DFT results

HLE17 run on K₂SrSnBr₆ [R3, rhombohedral], neutral interstitial K, simulation box of 30 atoms finished: total spin moment m_s of the cell = 1 Bohr magnetons, largest atomic spin magnetic moment = 0.388 Bohr magnetons
HSE06 run on ordered Ta₀.₇₅Nb₀.₂₅P [Pmm2, orthorhombic] finished: D(E) averaged from about 0.4 eV below to about 0.4 eV above E_F = 0.118 states/eV per atom
PBEsol run on PtPdCu2, (110) film, about 8 Å thick, with Mg for the outermost Cu finished: work function = 4.3 eV
r2SCAN run on ZrIrCo₄ [F4̄3m, cubic], Zn dopant on a Co site, sublattice concentration 1/16 (remark: doubtful: it includes the strain energy of another functional's geometry) finished: energy of substitution = 0.1 eV
PBEsol run on BaSrSi [F4̄3m, cubic], neutral Sr-site vacancy, vs. pure elements, 24 atoms/cell (remark: doubtful) finished: defect formation energy = 1.9 eV
r2SCAN run on ScLuS3 [Pnma] finished: orientationally averaged effective hole mass (harmonic average) = 0.556 m_e
PET-MAD-S 1.6 (machine-learned potential) run on LuScNb2Si2 [P4mm] finished: E_mix (ref. ScNbSi and LuNbSi, both P4/nmm) = 4.449 meV/atom
HSE06 run on HfIr2Zn [Fm-3m], neutral Ir vacancy, 32-atom cell, from the pure elements (remark: doubtful: it includes the strain energy of another functional's geometry) finished: defect formation energy = 2.2 eV
r2SCAN run on Fe₂CoAl₄ [I4/mmm, tetragonal] finished: a-axis lattice constant = 5.623 Å, c-axis lattice parameter = 5.673 Å
r²SCAN+SOC run on Ir₃CuZn₄ [I4/mmm, tetragonal], (100) face, 4.2 Å thin film finished: D(E) averaged from about 0.2 eV below to about 0.2 eV above E_F = 0.686 states/eV per atom
r2SCAN run on Cs2MgCl4 [I4/mmm], (100) surface, 5.1 Å film finished: conduction band minimum below the vacuum level = 0.9 eV
r²SCAN+D3(BJ) run on InGaSTe [P-3m1], sheet, 1 layer (remark: doubtful) finished: conduction band minimum below the vacuum level = 4.8 eV